Computed values

Calculations on TaSeS (space group P3m1) with optB88-vdW yield a net magnetization of 0.00 Bohr magnetons per atom.
With r²SCAN+rVV10, we obtain for La3GaSeBr2 (space group P4/mmm) a net magnetization of 0.00 Bohr magnetons per atom.
Calculations on MgHg2ZnTe4 (space group I-42m) with r²SCAN+rVV10 yield a net magnetization of 0.00 Bohr magnetons per atom.
With DFT-r2SCAN, we obtain for DyMn₆Ge₆ (space group P6/mmm) (remark: 4f moments left out) a net magnetization of 0.00 Bohr magnetons per atom.